Calculated properties

Crystal & Symmetry & Case & Theory & Result \\
\hline
cobalt sulfoantimonide (CoSbS) & P2$_1$3 & temperature: 600, carriers: electrons, doping: 19 & AMSET, without screening, in r2SCAN with spin-orbit coupling & electron mobility at 600 K (AMSET) 17 cm²/(V s); Seebeck coefficient calculated with AMSET at 600 K and an electron concentration of 10¹⁹ cm⁻³ -569 μV/K; n-type PF_max at 600 K calculated with AMSET 70.9 μW/(cm K²) \\
InCu$_2$BS$_4$ & I$\bar{4}$ & - & AMSET without the carriers' screening of phonons (r2SCAN's bands fitted to HSE06's, with spin-orbit coupling) & electron mobility at 600 K (AMSET) 99 cm²/(V s); n-type PF_max at 600 K calculated with AMSET 5.6 μW/(cm K²); Seebeck coefficient calculated with AMSET at 600 K and an electron concentration of 10¹⁹ cm⁻³ -213 μV/K; peak n-type ZT at 600 K with an assumed lattice thermal conductivity 0.28; μ$_e$ (AMSET, 600 K, second-best axis) 102 cm²/(V s); 1/τ$_{POP}$ (electrons, pure crystal, 600 K) 57.0 per ps \\
In$_5$CsS$_8$ & C2/m & - & AMSET without the carriers' screening of phonons (r2SCAN's bands fitted to HSE06's, with spin-orbit coupling) & electron mobility at 600 K (AMSET) 30 cm²/(V s); n-type PF_max at 600 K calculated with AMSET 3.5 μW/(cm K²); Seebeck coefficient calculated with AMSET at 600 K and an electron concentration of 10¹⁹ cm⁻³ -225 μV/K; peak n-type ZT at 600 K with an assumed lattice thermal conductivity 0.14; μ$_e$ (AMSET, 600 K, second-best axis) 35 cm²/(V s); 1/τ$_{POP}$ (electrons, pure crystal, 600 K) 215.0 per ps \\
CuNa$_3$Te$_2$ & Pnma & temperature: 600, bands: hse06, carriers: electrons, doping: 19 & AMSET without the carriers' screening of phonons (r2SCAN's bands fitted to HSE06's, with spin-orbit coupling) & electron mobility at 600 K (AMSET) 43 cm²/(V s); μ$_e$ (AMSET, 600 K, second-best axis) 39 cm²/(V s); fraction of electron scattering due to polar phonons in the pure crystal at 600 K 99 %; 1/τ$_{POP}$ (electrons, pure crystal, 600 K) 170.1 per ps; AMSET carrier mobility at an n-type doping level of 10¹⁹ cm⁻³ and T = 600 K 36 cm²/(V s); σ (AMSET, n$_e$ = 10¹⁹ cm⁻³, T = 600 K) 58 S/cm \\